Simulation summary

an amorphous solid of 50.4% CaO, 27.3% Al2O3, 9.2% BaO, 2.2% Y2O3, 4.8% B2O3, 6.2% MgO by moles was studied in r²SCAN+rVV10 (remark: a learned potential made the glass; this method failed its lab check; its conductivities tend to be low), where its harmonic (Allen-Feldman) thermal conductivity at 600 K equals 1.02 W m⁻¹ K⁻¹.
a-Zn0.63Sn0.22In0.15Ox was studied in r²SCAN+rVV10 (remark: a learned potential made the glass; this method failed its lab check; its conductivities tend to be low), where its harmonic (Allen-Feldman) thermal conductivity at 100 K equals 0.467 W m⁻¹ K⁻¹, its harmonic (Allen-Feldman) thermal conductivity at 150 K equals 0.606 W m⁻¹ K⁻¹, its harmonic (Allen-Feldman) thermal conductivity at 200 K equals 0.701 W m⁻¹ K⁻¹, its harmonic (Allen-Feldman) thermal conductivity at 250 K equals 0.765 W m⁻¹ K⁻¹, its harmonic (Allen-Feldman) thermal conductivity at 400 K equals 0.861 W m⁻¹ K⁻¹ and its harmonic (Allen-Feldman) thermal conductivity at 500 K equals 0.889 W m⁻¹ K⁻¹.